Calculated properties

| Formula | Space group | System | Theory | Remark | Result |
|---|---|---|---|---|---|
| the gas-phase oxidative addition CuI + H2 → CuH2I | - | - | CCSD(T)//ωB97X-D3(BJ) | the same calculation in ωB97M-V missed its lab check on transition metals' reaction enthalpies; a large T1 diagnostic; a species has a lower, rearranged form; the path may end in a higher isomer of the product; a species is a high-lying triplet, not what would really form | ΔH of reaction at 298 K 266.8 kJ/mol |
| B2 PdCu | Pm-3m | - | TASK | not checked against measurements | areal ballistic conductance for transport normal to the (001) plane 0.762 ×10¹⁵ S/m²; areal ballistic conductance for transport normal to the (110) plane 0.661 ×10¹⁵ S/m²; areal ballistic conductance for transport normal to the (111) plane 0.693 ×10¹⁵ S/m²; direction-averaged specific Sharvin conductance 0.701 ×10¹⁵ S/m² |
| gas-phase dissociation H2⁺ → H⁺ + H | - | parent molecule: hydrogen | ωB97M-V//ωB97X-D3(BJ) | not checked against measurements | dissociation energy (T = 0 K) 2.54 eV |
| organosilicate glass (SiCOH) with one methyl group to three Si (modelled as Si30C10O55H30) | - | reaction Si-CH3 + H2O → Si-OH + CH4 of one molecule with one Si-CH3 bond, at one 1.83 Å bond picked for a low transition state, with the attacked Si bonded to 3 O and 1 C, and the leaving C to 3 H and 1 Si at angles of 110°, 111° and 112° to the bond | r²SCAN+rVV10 | the glass is a bond-switching model | calculated zone-center band gap of the bare supercell before adding the molecule 6.20 eV; calculated cell bandgap at the Γ point with the molecule adjacent, prior to reaction 5.71 eV; calculated gamma-point energy gap of the simulation cell at the TS geometry 5.24 eV; calculated HOMO–LUMO gap of the product cell at Γ 6.17 eV |